Al1 Ga5 P5 Sb1 (Pmm2), neutral Ga monovacancy (site 2 of 5), pure-element reservoirs, 24-atom supercell; DFT-PBEsol (remark: doubtful); defect formation energy: 4.13 eV
cesium rhenium chloride (CsReCl₆), (112̄0)-oriented slab, approximately 14 Å thick, indexed in the unit cell of the ordered structure; DFT-PBEsol; a-axis lattice constant: 6.134 Å; lattice parameter b: 7.949 Å; mean nearest-neighbour distance: 2.460 Å; thickness d from the bottommost to the topmost atom: 13.07 Å
ZrPt2S2Se4 (P3m1); rVV10; DOS near EF (about ±0.4 eV): 0.194 states/eV per atom; Voigt–Reuss–Hill shear modulus: 27.73 GPa; Young's modulus E in the Hill approximation: 69.14 GPa; elastic stiffness c11: 140.8 GPa; elastic stiffness c12: 41.00 GPa; elastic stiffness c13: 22.17 GPa
TiMoAl₂ intermetallic (Imm2); DFT-PBEsol (remark: doubtful: the average over energy may be far from the value at the Fermi level itself, and can even change the other way); DOS near EF (about ±0.2 eV): 0.716 states/eV per atom
α-copper(II) orthovanadate (P1̄), Sb at the vanadium position, site fraction 1/4; DFT (r2SCAN) (remark: doubtful); net spin magnetisation per cell: 6 μ_B
Ca6RhPt (Amm2), neutral Ca vacancy (site 1 of 4), 24-atom cell, from the pure elements; TM (remark: doubtful: it includes the strain energy of another functional's geometry); defect formation energy: 2.27 eV
Hg4 S1 Se1 Te2 (C2); DFT (r2SCAN); enthalpy of mixing ΔH_mix from the I4̄2d end members Hg₂SeTe and Hg₂STe: 0.716 meV atom⁻¹
magnesium mercury zinc sulfide (Mg₂HgZnS₄) (I4̄2m), (100) surface plane, 11.3 Å thick film; hybrid DFT (HSE06); calculated bandgap: 3.01 eV
potassium chromium disulfide (KCrS₂) (R3m), Pt at the Cr position, site fraction 1/7; DFT-PBEsol; net spin magnetisation per cell: 17 μ_B; maximum atom-resolved spin moment: 2.760 μ_B
lithium calcium germanide (Li₂CaGe) (Fm3̄m), (110) surface plane, 13.9 Å thick film; HSE12s+SOC (remark: doubtful: it includes the strain energy of another functional's geometry); surface formation energy: 0.72 J m-2
Sc2InGaN4 (Pmmm), As substituting for N (next to 2 Ga and 4 Sc), 1 in 16; rMS-RPBEl; calculated HOMO-LUMO gap: 0.000 eV
SrMg2PtGe (I4mm), In substituting for Mg, 1 in 10; optB88-vdW; DOS near EF (about ±0.4 eV): 0.431 states/eV per atom